Relaxed structures from a DFT study of Sb on Se's site in MgZnSe2 (P-4m2)

They can include metastable forms and reference structures, such as a clean host or a free molecule. Learned potentials proposed many of the starting structures, and made any amorphous part.

A periodic cell (Mg12SbSe23Zn12, charge -1), relaxed in r2SCAN+rVV10:
48
Lattice="-4.0806 -8.1612 -5.8158 4.0806 -8.1612 5.8158 -8.1612 4.0806 5.8158" pbc="T T T"
Zn -2.051 -10.163 -2.912
Zn -6.124 -6.112 -2.909
Zn -2.029 -6.118 -2.891
Se -2.07 -12.215 -1.571
Se -6.153 -8.18 -1.476
Se -1.989 -8.175 -1.476
Se -6.179 -4.052 -1.474
Se -1.999 -4.056 -1.482
Mg -4.055 -12.263 0.017
Mg -8.172 -8.163 0.034
Mg -4.07 -8.166 -0.023
Mg -4.082 -4.062 -0.042
Mg -8.212 -4.037 0.035
Sb 0.011 -14.276 1.448
Se -4.083 -10.202 1.515
Se -0.029 -10.157 1.525
Se -8.16 -6.101 1.526
Se -4.049 -6.105 1.483
Se 0.009 -6.125 1.54
Se 0.004 -2.085 1.53
Se -4.035 -2.045 1.521
Se -8.099 -2.024 1.572
Zn -6.12 -10.213 2.908
Zn -2.054 -10.213 2.922
Zn 1.999 -10.239 2.892
Zn -6.083 -6.1 2.861
Zn -2.039 -6.125 2.913
Zn 2.043 -6.13 2.935
Zn -6.058 -2.036 2.904
Zn -2.015 -2.029 2.93
Se -6.112 -12.278 4.246
Se 1.998 -8.2 4.248
Se -6.089 -8.131 4.228
Se -2.052 -8.159 4.303
Se -6.09 -4.082 4.288
Se -2.026 -4.088 4.305
Se -6.113 -0.003 4.304
Mg -8.161 -8.046 5.72
Mg -8.179 3.969 5.732
Mg -4.103 -8.189 5.822
Mg 0.007 -8.158 5.82
Mg -8.122 -4.065 5.831
Mg -4.064 -4.092 5.822
Mg -8.141 -0.019 5.838
Se -4.118 -6.138 7.328
Se -0.042 -6.138 7.346
Se -4.091 -2.054 7.352
Zn -2.067 -6.147 8.691

A periodic cell (Mg12SbSe23Zn12, charge +1), relaxed in r2SCAN+rVV10:
48
Lattice="-4.0806 -8.1612 -5.8158 4.0806 -8.1612 5.8158 -8.1612 4.0806 5.8158" pbc="T T T"
Zn -2.082 -10.078 -2.965
Zn -6.298 -5.995 -2.767
Zn -1.904 -5.989 -2.702
Se -2.236 -12.228 -1.757
Se -6.12 -8.101 -1.5
Se -2.015 -8.143 -1.469
Se -6.257 -4.022 -1.31
Se -1.956 -3.994 -1.285
Mg 0.01 -8.354 0.022
Mg -8.135 -8.125 0.036
Mg -4.084 -8.131 0.009
Mg -4.111 -4.015 0.065
Mg -8.293 -4.017 0.172
Mg 0.09 -3.98 0.18
Se -4.013 -10.229 1.449
Se -0.037 -6.229 1.443
Se -4.043 -6.09 1.502
Se -0.033 -1.747 1.493
Se 0.003 -10.89 1.6
Se -8.153 -6.108 1.583
Se -4.104 -2.001 1.603
Sb -0.013 -13.742 1.737
Se -8.12 -1.977 1.652
Zn -6.039 -10.224 2.821
Zn -6.054 -6.061 2.87
Zn -2.026 -6.129 2.897
Zn -2.046 -1.966 2.922
Zn -2.109 -10.304 2.979
Zn -6.103 -2.019 3.031
Se -5.922 -8.158 4.153
Se -2 -8.199 4.244
Se 1.918 -8.179 4.184
Se -2.02 -4.062 4.239
Se -6.102 -12.201 4.275
Se -6.112 -4.116 4.359
Se -6.118 0.037 4.385
Mg -8.179 -8.225 5.137
Mg -4.008 -8.189 5.842
Mg -4.027 -4.084 5.808
Mg -0.015 -4.129 5.801
Mg -0.025 -8.166 5.856
Se -4.085 -6.126 7.335
Se -4.045 -2.042 7.328
Se -0.073 -6.119 7.37
Zn -6.154 -2.088 8.585
Zn -6.046 -6.237 8.771
Zn -2.086 -6.135 8.764
Mg -4.156 -3.925 11.389

A periodic cell (Mg12SbSe23Zn12, charge +1, atomic moments summing to 1 μB), relaxed in r2SCAN+rVV10:
48
Lattice="-4.0806 -8.1612 -5.8158 4.0806 -8.1612 5.8158 -8.1612 4.0806 5.8158" pbc="T T T"
Zn -6.395 -6.106 -2.699
Zn -1.914 -6.104 -2.652
Se -2.13 -12.237 -1.653
Se -6.105 -8.178 -1.504
Se -6.118 -4.04 -1.488
Se -1.983 -8.214 -1.434
Se -1.983 -4.009 -1.423
Mg -8.161 -8.16 0.031
Mg -4.055 -8.157 0.03
Mg -4.059 -4.071 0.039
Mg -8.176 -4.056 0.06
Se 0.001 -10.324 1.518
Se -4.06 -10.218 1.506
Se -8.149 -6.115 1.536
Se -4.071 -6.118 1.528
Se -0.022 -6.124 1.494
Se -4.101 -2.028 1.544
Se -0.009 -1.92 1.52
Sb 0.058 -14.284 1.634
Se -8.173 -2.027 1.587
Zn -6.095 -10.205 2.864
Zn -2.044 -10.186 2.889
Zn -10.201 -6.064 2.877
Zn -6.098 -6.105 2.901
Zn -2.034 -6.127 2.905
Zn -6.116 -2.048 2.948
Zn -2.059 -2.043 2.888
Se -6.062 -12.241 4.248
Se -6.068 -8.176 4.247
Se 1.944 -8.189 4.167
Se -2.047 -8.169 4.279
Se -6.11 -4.094 4.304
Se -2.031 -4.076 4.259
Se -6.099 0.009 4.302
Mg -8.215 -8.04 5.526
Mg -4.068 -8.181 5.83
Mg -0.01 -8.192 5.797
Mg -4.054 -4.085 5.792
Mg -0.004 -4.071 5.785
Mg -8.104 -4.133 5.874
Mg -8.099 0.051 5.878
Se -4.06 -6.124 7.321
Se -0.013 -6.125 7.303
Se -4.063 -2.056 7.33
Zn -6.136 -2.055 8.64
Zn -6.097 -6.184 8.671
Zn -2.043 -6.144 8.713
Mg -4.138 -4.202 11.344

A periodic cell (Mg12SbSe23Zn12, charge +3, atomic moments summing to 1 μB), relaxed in r2SCAN+rVV10 with forces of up to 0.18 eV/Å left:
48
Lattice="-4.0806 -8.1612 -5.8158 4.0806 -8.1612 5.8158 -8.1612 4.0806 5.8158" pbc="T T T"
Zn -6.432 -6.076 -2.829
Se -6.107 -8.095 -1.524
Se -6.093 -4.066 -1.547
Se -2.043 -4.146 -1.506
Se -1.906 -8.3 -1.356
Se -1.877 -12.57 -1.152
Mg -4.11 -8.209 0.035
Mg -8.099 -4.198 0.02
Mg -4.091 -4.122 0.027
Mg 0.017 -4.002 0.043
Mg 0.145 -8.028 0.348
Sb -0.404 -13.533 0.81
Se -0.034 -10.355 1.438
Se -4.106 -10.222 1.549
Se -3.952 -6.161 1.51
Se -8.094 -2.146 1.524
Se -0.099 -1.902 1.534
Se -4.09 -2.114 1.572
Se -8.097 -6.227 1.67
Se 0.045 -5.945 1.688
Zn -10.251 -5.613 2.488
Zn -6.119 -10.261 2.934
Zn -2.069 -10.177 2.877
Zn -5.806 -6.234 2.969
Zn -2.009 -6.117 3.023
Zn -6.081 -2.137 2.967
Zn -2.128 -2.007 2.997
Zn -9.598 -2.126 3.33
Se 1.899 -8.346 4.211
Se -6.068 -12.308 4.326
Se -2.082 -8.198 4.288
Se -2.033 -4.048 4.322
Se -6.124 -0.092 4.347
Se -6.177 -8.235 4.366
Se -6.168 -4.216 4.378
Mg -8.192 -6.615 4.59
Mg -0.076 -8.271 5.83
Mg -4.092 -8.216 5.846
Mg -4.054 -4.146 5.862
Mg -0.08 -4.116 5.917
Mg -4.082 -0.089 5.85
Se -0.135 -6.212 7.323
Se -4.065 -6.195 7.357
Se -4.067 -2.109 7.39
Zn -6.121 -6.273 8.606
Zn -2.094 -6.22 8.796
Zn -6.053 -2.196 8.77
Mg -4.166 -4.18 11.374

A periodic cell (Mg12SbSe23Zn12, atomic moments summing to 0.5 μB), relaxed in r2SCAN+rVV10:
48
Lattice="-4.0806 -8.1612 -5.8158 4.0806 -8.1612 5.8158 -8.1612 4.0806 5.8158" pbc="T T T"
Zn -6.221 -6.095 -2.828
Se -2.125 -12.233 -1.615
Se -6.157 -8.173 -1.47
Se -1.98 -8.188 -1.448
Se -6.185 -4.043 -1.45
Se -1.995 -4.047 -1.449
Mg -8.182 -8.162 0.04
Mg -4.075 -8.153 -0.015
Mg -4.089 -4.064 -0.008
Mg -8.211 -4.046 0.069
Mg 0.028 -4.025 0.065
Se -0.025 -10.34 1.511
Se -4.067 -10.203 1.493
Se -8.155 -6.112 1.542
Se -4.063 -6.109 1.498
Se -0.02 -6.129 1.499
Se -4.06 -2.04 1.539
Se 0 -1.909 1.518
Sb 0.007 -14.282 1.616
Se -8.095 -2.02 1.584
Zn 2.019 -10.266 2.883
Zn -6.102 -10.211 2.865
Zn -2.065 -10.219 2.919
Zn -10.203 -6.064 2.897
Zn -6.085 -6.096 2.881
Zn -2.043 -6.122 2.905
Zn -6.07 -2.039 2.948
Zn -2.034 -2.01 2.92
Zn -10.096 -2.035 3.012
Se -6.072 -12.256 4.231
Se -6.052 -8.159 4.223
Se 1.943 -8.192 4.208
Se -2.041 -8.165 4.28
Se -6.102 -4.094 4.311
Se -2.024 -4.074 4.276
Se -6.126 0.007 4.325
Mg -8.177 -8.131 5.559
Mg -4.071 -8.187 5.829
Mg -0.016 -8.168 5.832
Mg -4.055 -4.088 5.808
Mg -0.004 -4.101 5.827
Mg -8.112 -4.147 5.872
Se -4.107 -6.132 7.326
Se -0.051 -6.135 7.346
Se -4.087 -2.059 7.345
Zn -2.074 -6.158 8.704
Zn -6.148 -2.055 8.683
Mg -4.11 -4.11 11.382

A periodic cell (Mg12SbSe23Zn12, charge +2, atomic moments summing to 0.5 μB), relaxed in r2SCAN+rVV10 with forces of up to 0.17 eV/Å left:
48
Lattice="-4.0806 -8.1612 -5.8158 4.0806 -8.1612 5.8158 -8.1612 4.0806 5.8158" pbc="T T T"
Zn -6.285 -5.94 -2.944
Se -6.13 -8.017 -1.536
Se -2.058 -4.111 -1.5
Se -6.152 -4.003 -1.47
Se -1.936 -8.261 -1.36
Se -1.872 -12.702 -1.059
Mg -4.142 -8.181 0.021
Mg -4.115 -4.075 0.019
Mg -8.141 -4.198 0.053
Mg -0.007 -4.003 0.061
Mg 0.13 -8.058 0.321
Sb -0.472 -13.882 0.915
Se -0.057 -10.347 1.422
Se -4.095 -10.21 1.522
Se -3.942 -6.122 1.492
Se -8.105 -2.131 1.542
Se -0.092 -1.883 1.517
Se -4.083 -2.082 1.585
Se -8.112 -6.233 1.706
Se 0.059 -5.968 1.673
Zn -10.262 -5.603 2.523
Zn -6.106 -10.276 2.918
Zn -2.07 -10.177 2.887
Zn -5.791 -6.201 2.969
Zn -1.999 -6.089 3.007
Zn -6.079 -2.13 2.975
Zn -2.111 -1.94 3.011
Zn -9.64 -2.086 3.323
Se 1.91 -8.379 4.201
Se -6.032 -12.348 4.267
Se -6.099 -8.222 4.294
Se -2.057 -8.169 4.28
Se -2.011 -4.015 4.313
Se -6.152 -4.194 4.376
Se -6.15 -0.096 4.365
Mg -8.187 -6.825 4.676
Mg -4.077 -8.219 5.83
Mg -0.05 -8.236 5.835
Mg -4.039 -4.137 5.849
Mg -4.08 -0.067 5.842
Mg -0.074 -4.149 5.944
Se -4.093 -6.195 7.337
Se -0.16 -6.223 7.364
Se -4.066 -2.103 7.382
Zn -6.164 -6.266 8.568
Zn -2.116 -6.257 8.768
Zn -6.047 -2.209 8.789
Mg -4.109 -4.15 11.321

A periodic cell (Mg12SbSe23Zn12, charge +3), relaxed in r2SCAN+rVV10 with forces of up to 0.19 eV/Å left:
48
Lattice="-4.0806 -8.1612 -5.8158 4.0806 -8.1612 5.8158 -8.1612 4.0806 5.8158" pbc="T T T"
Zn -2.278 -10.171 -2.959
Zn -6.593 -6.109 -2.555
Se -2.047 -4.14 -1.668
Se -2.16 -12.225 -1.616
Se -2.018 -8.161 -1.576
Se -6.084 -8.166 -1.512
Se -6.094 -4.047 -1.509
Mg -4.078 -12.163 0.038
Mg -4.042 -8.113 -0.01
Mg -3.991 -4.078 -0.042
Mg -0.074 -4.069 -0.039
Mg -7.986 -8.222 0.197
Mg -0.106 -8.082 0.162
Mg -7.938 -4.101 0.268
Se -0.136 -10.376 1.333
Se -0.089 -1.905 1.387
Se -4.105 -10.138 1.549
Se -3.982 -6.088 1.541
Se -0.076 -6.016 1.537
Se -4.043 -2.074 1.556
Se -7.787 -2.056 1.703
Se -8.067 -6.204 1.814
Zn 1.851 -10.31 2.737
Zn -5.923 -5.567 2.726
Zn 1.977 -6.1 2.848
Zn -9.969 -2.09 2.763
Zn -6.055 -10.258 2.942
Zn -2.067 -10.16 2.874
Zn -2.034 -2.038 2.876
Zn -1.998 -6.058 3.032
Zn -5.877 -2.039 3.166
Se 1.68 -8.228 4.041
Se -2.097 -8.149 4.29
Se -2.019 -4.007 4.329
Se -5.994 -0.008 4.54
Se -6.009 -12.123 4.648
Se -6.092 -4.089 4.558
Se -6.152 -8.524 4.741
Mg -8.175 -6.988 4.673
Mg -0.087 -8.202 5.861
Mg -3.95 -4.096 5.94
Mg -3.921 -8.196 6.024
Sb -7.367 -10.292 6.318
Se -0.07 -6.091 7.356
Se -4.069 -6.111 7.487
Se -4.036 -2.098 7.505
Zn -2.036 -6.45 8.714
Mg -4.362 -4.563 10.956

A periodic cell (Mg12SbSe23Zn12, charge +3), relaxed in r2SCAN+rVV10:
48
Lattice="-4.0806 -8.1612 -5.8158 4.0806 -8.1612 5.8158 -8.1612 4.0806 5.8158" pbc="T T T"
Sb -5.59 -6.777 -3.809
Se -2.114 -12.44 -1.656
Se -2.275 -4.239 -1.669
Se -2.042 -8.401 -1.581
Se -6.016 -8.161 -1.635
Se -6.164 -3.675 -1.263
Mg -0.201 -0.296 -0.192
Mg -4.036 -12.232 -0.019
Mg -0.009 -8.339 -0.002
Mg -4.013 -8.123 0.005
Mg -8.273 -4.206 0.035
Mg -0.081 -4.224 -0.042
Mg -4.129 -3.951 0.22
Se -0.061 -6.266 1.426
Se -4.12 -10.192 1.473
Se -8.099 -6.246 1.489
Se -4.057 -6.101 1.496
Se -0.006 -2.187 1.459
Se -8.091 -2.124 1.502
Se -0.113 -10.483 1.556
Se -3.994 -1.917 1.635
Zn -10.17 -6.336 2.743
Zn -6.174 -10.259 2.815
Zn -6.056 -6.184 2.878
Zn -2.032 -6.072 2.868
Zn -1.952 -2.161 2.941
Zn -6.056 -2.135 2.919
Zn -0.537 -12.746 3.007
Zn -2.231 -9.988 2.963
Zn -9.662 -2.258 3.222
Se 1.902 -8.294 4.106
Se -6.028 -8.257 4.227
Se -6.207 -12.225 4.316
Se -2.076 -8.018 4.296
Se -6.143 -4.183 4.284
Se -2.001 -4.123 4.315
Se -6.201 -0.072 4.266
Mg -8.174 -7.875 5.334
Mg -4.12 -0.035 5.705
Mg -4.069 -8.214 5.839
Mg -0.044 -8.175 5.759
Mg -4.079 -4.156 5.761
Se -4.068 -2.084 7.216
Se -4.022 -6.171 7.324
Se 0.077 -6.124 7.374
Zn -6.123 -2.191 8.514
Zn -6.087 -6.215 8.569
Zn -2.12 -6.145 8.869

A periodic cell (Mg12SbSe23Zn12, charge +2, atomic moments summing to 0.5 μB), relaxed in r2SCAN+rVV10:
48
Lattice="-4.0806 -8.1612 -5.8158 4.0806 -8.1612 5.8158 -8.1612 4.0806 5.8158" pbc="T T T"
Sb -4.052 -6.816 -4.055
Zn -6.356 -6.17 -2.853
Se -2.165 -12.205 -1.63
Se -6.097 -4.117 -1.562
Se -2.071 -4.103 -1.569
Se -6.182 -8.131 -1.384
Se -1.926 -8.161 -1.303
Mg -4.113 -12.196 0.006
Mg -4.085 -4.085 0.009
Mg -8.218 -8.109 0.132
Mg -4.073 -8.108 0.065
Mg -8.074 -4.067 0.057
Se -0.058 -10.349 1.526
Se -4.076 -10.178 1.507
Se -4.06 -2.035 1.525
Se -8.134 -6.064 1.606
Se -4.099 -6.079 1.559
Se -0.037 -6.047 1.555
Se -8.024 -2.022 1.556
Se 0.002 -1.371 1.691
Zn -6.09 -10.155 2.868
Zn -2.097 -10.211 2.926
Zn -2.084 -6.101 2.933
Zn -6.087 -6.072 2.976
Zn -10.112 -5.977 3
Zn -9.957 -2.157 2.99
Zn -6.039 -2.025 2.981
Zn -2.147 -1.942 3.003
Se 1.855 -8.187 4.118
Se -5.945 -12.206 4.225
Se -6.057 -8.167 4.303
Se -2.061 -8.16 4.269
Se -2.013 -4.025 4.25
Se -6.088 0.073 4.322
Se -6.095 -4.049 4.364
Mg -8.22 -7.944 5.489
Mg -8.178 -0.141 5.671
Mg -0.05 -8.192 5.806
Mg -4.024 -4.048 5.809
Mg -4.041 -8.146 5.862
Mg -8.039 -4.1 5.987
Se -4.072 -6.083 7.345
Se -0.059 -6.123 7.263
Se -4.06 -2.039 7.364
Zn -6.15 -6.197 8.614
Zn -6.116 -2.011 8.648
Zn -2.022 -6.105 8.683
Mg -4.102 -4.503 10.919

A periodic cell (Mg12SbSe23Zn12, charge +2, atomic moments summing to 0.5 μB), relaxed in r2SCAN+rVV10:
48
Lattice="-4.0806 -8.1612 -5.8158 4.0806 -8.1612 5.8158 -8.1612 4.0806 5.8158" pbc="T T T"
Zn -6.454 -6.075 -2.809
Se -2.223 -12.23 -1.759
Se -6.067 -8.119 -1.573
Se -2.005 -8.145 -1.529
Se -6.146 -4.087 -1.42
Se -1.894 -3.989 -1.289
Mg -8.083 -8.151 -0.004
Mg -4.05 -8.144 -0.016
Mg -8.194 -4.076 0.127
Mg -4.042 -4.058 0.067
Se -4.02 -10.231 1.441
Se -0.007 -6.174 1.499
Se -4.026 -6.13 1.503
Se -0.013 -1.81 1.504
Se 0.049 -10.851 1.635
Se -8.113 -6.148 1.568
Se -8.087 -2.019 1.604
Se -4.09 -2.023 1.562
Sb 0.018 -13.596 1.793
Zn -6.038 -10.234 2.822
Zn -10.213 -6.021 2.809
Zn -2.127 -10.29 2.945
Zn -6.024 -6.112 2.868
Zn -2.024 -6.14 2.908
Zn -2.05 -2.018 2.888
Zn -6.072 -2.04 2.996
Zn -9.992 -1.885 3.106
Se -5.948 -8.203 4.202
Se -2.001 -8.222 4.222
Se 1.944 -8.158 4.174
Se -2.033 -4.074 4.224
Se -6.055 -12.206 4.284
Se -6.069 -4.138 4.319
Se -6.068 0.011 4.349
Mg -8.199 -7.841 5.095
Mg -8.122 -4.026 5.731
Mg -3.985 -8.19 5.842
Mg -0.021 -8.2 5.813
Mg -4.014 -4.097 5.808
Mg -0.028 -4.105 5.765
Mg -8.005 0.085 5.981
Se -4.062 -6.134 7.338
Se -0.119 -6.128 7.295
Se -4.009 -2.049 7.308
Zn -6.087 -2.076 8.576
Zn -5.982 -6.215 8.799
Zn -2.083 -6.142 8.775
Mg -4.132 -4.115 11.351

A periodic cell (Mg12SbSe23Zn12, charge +1), relaxed in r2SCAN+rVV10:
48
Lattice="-4.0806 -8.1612 -5.8158 4.0806 -8.1612 5.8158 -8.1612 4.0806 5.8158" pbc="T T T"
Zn -6.304 -6.099 -2.776
Se -2.187 -12.238 -1.719
Se -1.965 -8.184 -1.395
Se -6.171 -8.149 -1.43
Se -6.2 -4.064 -1.407
Se -1.984 -4.015 -1.369
Mg -4.081 -8.139 0.018
Mg -4.106 -4.049 0.046
Mg 0.061 -8.358 0.116
Mg -8.196 -8.147 0.08
Mg -8.229 -4.043 0.108
Mg 0.043 -3.906 0.134
Se -0.046 -6.14 1.427
Se -0.011 -10.685 1.535
Se -4.022 -10.233 1.453
Se -4.066 -6.103 1.522
Se -0.024 -1.62 1.536
Se -8.158 -6.1 1.581
Se -8.099 -2.007 1.612
Se -4.097 -2.02 1.58
Sb 0.018 -14.201 1.757
Zn -6.044 -10.218 2.811
Zn -2.078 -10.291 2.933
Zn -6.073 -6.076 2.901
Zn -2.026 -6.127 2.883
Zn -10.205 -5.999 2.895
Zn -2.071 -1.956 2.938
Zn -6.1 -2.036 3.013
Zn -10.006 -2.003 3.125
Se 1.887 -8.205 4.121
Se -6.044 -12.239 4.208
Se -5.999 -8.184 4.186
Se -2.02 -8.199 4.223
Se -2.016 -4.06 4.222
Se -6.113 -4.109 4.357
Se -6.138 0.035 4.365
Mg -8.193 -8.231 5.326
Mg -4.029 -8.2 5.811
Mg -0.034 -8.194 5.818
Mg -4.023 -4.089 5.791
Mg -0.018 -4.121 5.789
Se -4.076 -6.142 7.308
Se -0.051 -6.146 7.323
Se -4.066 -2.07 7.346
Zn -6.188 -2.071 8.583
Zn -6.086 -6.247 8.685
Zn -2.061 -6.169 8.706
Mg -4.139 -3.993 11.211

A periodic cell (Mg12SbSe23Zn12, charge +3), relaxed in r2SCAN+rVV10 with forces of up to 0.24 eV/Å left:
48
Lattice="-4.0806 -8.1612 -5.8158 4.0806 -8.1612 5.8158 -8.1612 4.0806 5.8158" pbc="T T T"
Zn -6.406 -5.866 -2.923
Se -6.099 -7.974 -1.584
Se -2.044 -4.171 -1.412
Se -6.172 -4.009 -1.396
Se -1.899 -8.354 -1.323
Se -1.97 -12.565 -1.191
Mg -4.141 -8.197 0.004
Mg -8.172 -4.176 0.103
Mg -4.122 -4.077 0.072
Mg 0.029 -4.012 0.113
Mg 0.144 -8.162 0.312
Sb -0.602 -13.39 0.945
Se -0.011 -10.746 1.459
Se -4.073 -10.224 1.503
Se -3.914 -6.151 1.472
Se -0.112 -1.82 1.484
Se -8.131 -2.115 1.578
Se -4.108 -2.073 1.603
Se -8.111 -6.242 1.69
Se 0.069 -6.061 1.653
Zn -10.278 -5.637 2.496
Zn -6.071 -10.251 2.904
Zn -2.106 -10.25 2.924
Zn -5.73 -6.23 2.957
Zn -1.992 -6.106 2.996
Zn -6.101 -2.125 2.994
Zn -2.12 -1.912 2.994
Zn -9.583 -2.144 3.419
Se 1.944 -8.345 4.225
Se -2.035 -8.204 4.244
Se -6.025 -12.31 4.273
Se -6.1 -8.218 4.291
Se -2.047 -4.013 4.262
Mg -8.18 -6.753 4.45
Se -6.163 -4.239 4.379
Se -6.144 -0.091 4.382
Mg -0.06 -8.251 5.836
Mg -4.059 -8.229 5.817
Mg -4.041 -4.136 5.846
Mg -4.043 -0.065 5.806
Mg -0.147 -4.14 5.91
Se -4.089 -6.2 7.336
Se -0.208 -6.216 7.337
Se -4.029 -2.093 7.362
Zn -6.048 -6.349 8.698
Zn -6.013 -2.204 8.744
Zn -2.139 -6.252 8.8
Mg -4.065 -4.021 11.349

A periodic cell (Mg12SbSe23Zn12, charge +2, atomic moments summing to 0.5 μB), relaxed in r2SCAN+rVV10:
48
Lattice="-4.0806 -8.1612 -5.8158 4.0806 -8.1612 5.8158 -8.1612 4.0806 5.8158" pbc="T T T"
Zn -6.502 -6.079 -2.788
Se -2.243 -12.205 -1.742
Se -6.087 -8.121 -1.567
Se -2.02 -8.127 -1.506
Se -6.157 -4.087 -1.405
Se -1.903 -3.974 -1.261
Mg -8.1 -8.146 0.011
Mg -4.07 -8.144 -0.004
Mg -8.208 -4.059 0.143
Mg -4.053 -4.066 0.09
Se -4.041 -10.225 1.461
Se -0.03 -6.197 1.524
Se -4.052 -6.137 1.52
Se -0.023 -1.835 1.536
Se -8.133 -6.135 1.573
Se -8.128 -2.004 1.619
Se -4.119 -2.025 1.577
Se 0.023 -10.805 1.663
Sb -0.023 -13.566 1.83
Zn -6.064 -10.22 2.839
Zn -10.21 -5.992 2.837
Zn -6.056 -6.107 2.88
Zn -2.055 -6.146 2.926
Zn -2.079 -2.025 2.899
Zn -2.144 -10.277 2.966
Zn -6.11 -2.031 3.005
Zn -10.031 -1.869 3.129
Se -5.987 -8.19 4.221
Se 1.937 -8.14 4.208
Se -2.061 -4.077 4.24
Se -6.058 -12.208 4.285
Se -2.032 -8.217 4.253
Se -6.094 -4.129 4.328
Se -6.088 0.015 4.365
Mg -8.233 -7.904 5.154
Mg -0.041 -8.206 5.828
Mg -8.137 -4.052 5.758
Mg -4.042 -4.086 5.825
Mg -0.052 -4.093 5.777
Mg -4.024 -8.175 5.86
Mg -8.014 0.06 6.012
Se -0.143 -6.127 7.297
Se -4.038 -2.039 7.331
Se -4.096 -6.119 7.362
Zn -6.115 -2.056 8.605
Zn -6.017 -6.198 8.827
Zn -2.103 -6.148 8.775
Mg -4.125 -4.217 11.334

A periodic cell (Mg24SbSe47Zn24, charge -1), relaxed in r2SCAN+rVV10:
96
Lattice="0 8.1612 11.6317 8.1612 -12.2419 0 8.1612 12.2419 0" pbc="T T T"
Mg 4.072 -4.073 0
Mg 12.235 -4.077 0
Mg 8.152 -4.021 0
Mg 4.047 0.022 0.02
Mg 8.15 0.026 0.001
Mg 12.253 0.02 0.019
Mg 4.055 4.065 0.011
Mg 12.255 4.065 0.011
Sb 8.168 -10.203 1.433
Se 8.156 -6.027 1.529
Se 4.074 -2.035 1.53
Se 8.157 -1.996 1.536
Se 12.24 -2.038 1.529
Se 4.124 2.045 1.549
Se 8.162 2.049 1.527
Se 12.19 2.045 1.548
Se 4.071 6.122 1.521
Se 8.157 6.086 1.518
Se 12.242 6.125 1.521
Se 8.157 10.113 1.532
Zn 6.123 -6.125 2.917
Zn 10.188 -6.127 2.913
Zn 6.113 -2.026 2.914
Zn 10.203 -2.03 2.914
Zn 2.035 2.039 2.92
Zn 6.136 2.042 2.899
Zn 10.185 2.039 2.91
Zn 14.287 2.039 2.902
Zn 6.114 6.118 2.896
Zn 10.201 6.117 2.897
Zn 6.126 10.215 2.919
Zn 10.189 10.216 2.918
Se 6.11 -4.066 4.294
Se 10.195 -4.069 4.293
Se 2.077 -0.033 4.339
Se 6.128 0.009 4.303
Se 10.192 0.004 4.306
Se 14.244 -0.029 4.331
Se 2.069 4.118 4.326
Se 6.129 4.085 4.285
Se 10.179 4.085 4.289
Se 14.243 4.113 4.319
Se 6.113 8.151 4.286
Se 10.193 8.151 4.286
Mg 8.153 -8.167 5.782
Mg 8.152 -4.084 5.817
Mg 4.096 -0.017 5.842
Mg 8.159 0 5.834
Mg 12.227 -0.017 5.838
Mg 4.094 4.104 5.81
Mg 8.153 4.108 5.819
Mg 12.217 4.102 5.808
Mg 4.075 8.168 5.811
Mg 8.152 8.172 5.81
Mg 12.228 8.169 5.813
Mg 8.158 12.236 5.791
Se 8.152 -6.135 7.329
Se 4.065 2.059 7.315
Se 8.159 2.063 7.332
Se 12.252 2.057 7.315
Se 4.107 6.129 7.331
Se 12.198 6.127 7.332
Se 8.158 10.203 7.346
Se 8.158 14.277 7.326
Se 8.159 -2.045 7.351
Se 8.152 6.143 7.353
Se 4.069 10.189 7.359
Se 12.247 10.188 7.361
Zn 6.127 -2.047 8.748
Zn 10.191 -2.047 8.748
Zn 6.096 2.067 8.692
Zn 10.221 2.065 8.694
Zn 2.054 6.1 8.684
Zn 6.115 6.148 8.74
Zn 10.188 6.145 8.741
Zn 14.252 6.098 8.687
Zn 6.118 10.202 8.723
Zn 10.199 10.204 8.726
Zn 6.122 14.274 8.707
Zn 10.196 14.277 8.708
Se 6.083 0.044 10.052
Se 10.229 0.042 10.052
Se 2.038 4.072 10.094
Se 6.113 4.097 10.102
Se 10.195 4.094 10.103
Se 14.27 4.069 10.094
Se 2.067 8.113 10.057
Se 14.241 8.114 10.06
Se 6.104 8.176 10.125
Se 10.199 8.175 10.124
Se 6.104 12.244 10.103
Se 10.207 12.247 10.104
Mg 8.156 0.139 11.545
Mg 8.153 20.265 11.545
Mg 8.155 12.226 11.613
Mg 8.153 16.277 11.619
